{"formula": "ScZn8Si7Sb16", "sg": "I-4, no. 82", "xc": "HSEsol", "net moment [μB per atom]": 0.00}
{"formula": "Ba2CuO2Br", "sg": "R-3m, no. 166", "case": "(10-14) surface", "xc": "r2SCAN+rVV10", "surface energy [J/m²]": 0.50}
{"formula": "Ba8Ag7CuTe8F8", "sg": "I-4m2, no. 119", "xc": "r2SCAN+rVV10", "net moment [μB per atom]": 0.00}
{"formula": "PdSnS", "sg": "P2_13, no. 198", "case": "(100) surface", "xc": "DFT-r2SCAN", "surface energy [J/m²]": 0.71}
{"formula": "Sn3WO6", "sg": "R-3, no. 148", "case": "carriers: electrons", "xc": "DFT-HSE06", "least vertical distance from the electrons' band to the next, near its edge, in HSE06, up to 5 eV [eV]": 0.37}
{"formula": "Ca3Ti2O7", "sg": "Cmc2_1, no. 36", "case": "yttrium on the calcium site (YCa)", "xc": "the study of a defect in HSE06 (in r2SCAN's lattice)", "defect's donor level by HSE06, below the conduction-band bottom [eV]": 0.06, "defect's deepest level by HSE06, from the nearer band edge [eV]": 0.06}
{"formula": "Ruddlesden-Popper Sr3Cr2O7", "case": "(001) surface", "xc": "DFT-r2SCAN", "surface energy [J/m²]": 0.68}
{"formula": "Cu15VMo8O32", "sg": "P1, no. 1", "xc": "DFT-r2SCAN", "density [g/cm³]": 4.85, "energy above competing phases [meV/atom]": 106, "cohesive energy [eV/atom]": 4.95}
{"formula": "CaLa4N4", "sg": "I4/m, no. 87", "xc": "DFT-PBEsol", "remark": "the magnetic order is undecided", "net moment [μB per atom]": 0.12}
{"formula": "Mg2InAsN4", "sg": "Pmn21", "xc": "DFT-HSE06", "calculated least direct gap [eV]": 3.08, "calculated band gap with spin-orbit coupling [eV]": 3.03, "density [g/cm³]": 4.81, "energy above competing phases [meV/atom]": 12}
{"formula": "double perovskite Ba2LuSbO6", "xc": "r2SCAN+U ΔSCF, scaled to measurement", "estimated energy of Ce³⁺'s lowest 4f-5d absorption [eV]": 3.19}
{"formula": "BaCuBr3", "sg": "P2_1/c, no. 14", "case": "(100) surface", "xc": "HSE06, as a correction to r2SCAN+rVV10", "ionisation energy by HSE06 [eV]": 6.26, "electron affinity by HSE06 [eV]": 2.13}
{"formula": "Ba2Ag2Te3", "sg": "C2/m, no. 12", "xc": "DFT-HSE06", "calculated band gap [eV]": 1.97}
{"formula": "ferroelectric SBT", "case": "chromium on the bismuth site (CrBi)", "xc": "r2SCAN, against HSE06's band edges", "defect's donor level, below the conduction-band bottom [eV]": 2.05, "defect's deepest level, from the nearer band edge [eV]": 1.70}
{"formula": "DyCu4Ag", "sg": "F-43m, no. 216", "case": "(110) surface, slab: large", "xc": "DFT-r2SCAN", "adsorption energy of F by r2SCAN [eV]": -2.178}
{"formula": "NbWB", "sg": "Cmcm", "case": "(150) surface", "xc": "DFT-r2SCAN", "work function [eV]": 4.65}